crystal; system; functional; remark; result
amorphous HfO₂ with a surface F density of 6.7 nm⁻²; tricarbonyl(2,3-dimethylbutadiene)ruthenium adsorbed, surface cell area 1.19 nm²; optB88-vdW//r2SCAN+rVV10; "not checked against measurements; one patch of a glass that a learned potential made; the slab has a lower form"; molecular ΔE_ads (negative for binding) -1.22 eV
amorphous SiO2 with 4.1 OH per nm²; "dicobalt hexacarbonyl tert-butylacetylene adsorbed on a full inhibitor layer of (dimethylamino)trimethylsilane (bound by SiMe3(NMe2) + H* → SiC3H9* + C2H7N; 2.8 per nm²), less one molecule per cell,, 1.45 nm² cell"; transition-state theory on optB88-vdW//r2SCAN+rVV10; "not checked against measurements; one patch of a glass that a learned potential made; the slab has a lower form; with estimated vibrations"; "activation energy for molecular desorption from the Arrhenius equation at 250 °C 1.07 eV; log10 of the rate coefficient for molecular desorption in s⁻¹ at 150 °C 6.1; log10 of the rate coefficient for molecular desorption in s⁻¹ at 250 °C 8.6; log10 of the rate coefficient for molecular desorption in s⁻¹ at 350 °C 10.2"
bare TiN(100) surface; "RuO4 adsorbed on a full inhibitor layer of 1-octanethiol (bound by OctSH → C8H17S* + ½ H2; 5.6 per nm²), less one molecule per cell,, surface cell area 1.78 nm²"; r2SCAN+rVV10; "not checked against measurements; the reference layer relaxed to a lower form"; molecular ΔE_ads (negative for binding) -5.81 eV
bare W(110); "reaction Hf(NMe2)4 → Hf(NMe2)3* + NMe2* (Hf(NMe2)4 = tetrakis(dimethylamido)hafnium) at a full inhibitor layer of imidazole (bound by imidazole → C3H3N2* + ½ H2; 6.1 per nm²), less one molecule per cell,, 1.48 nm² cell"; rev-vdW-DF2//r2SCAN+rVV10; "not checked against measurements; the inhibitors move aside, over an unknown barrier"; "transition-state level, with the zero of energy at the separated reactants 1.87 eV; surface reaction barrier starting from the adsorbed state 2.89 eV; increase in TS energy caused by the inhibitor, relative to the uninhibited surface, each at its best site 4.87 eV; final-state energy with products adsorbed, relative to reactants at infinite separation 1.51 eV"